DFT results

orthorhombic cuprous tetrachloroaluminate [Cmmm]
functional: PBE+D4+U
electron effective mass m*: 0.40 m₀

CdZnCl$_4$, 2D form, isotropic in-plane strain of +1.2%
functional: LDA
electron effective mass m*: 0.42 m₀

GeSi2 [Cm], +1.5% uniaxial strain along [001], other dimensions held
functional: GFN1-xTB (tight binding)
remark: doubtful: the gap is so narrow that the bands may be inverted
electron effective mass m*: 0.32 m₀

rhombohedral GaAlO$_3$ [R3c]
functional: GLLB-SC
electron effective mass m*: 0.37 m₀

orthorhombic Zr$_3$GeO$_8$ [Pmmm]
functional: LAK
electron effective mass m*: 0.39 m₀

orthorhombic SnGeO$_4$ [Pmn2$_1$]
functional: PBE+U
electron effective mass m*: 0.15 m₀

ordered Ba0.5Sr0.5HfO3 [#123]
functional: r²SCAN
electron effective mass m*: 0.49 m₀

tetragonal NaAgTe [P4/nmm]
functional: LDA
electron effective mass m*: 0.06 m₀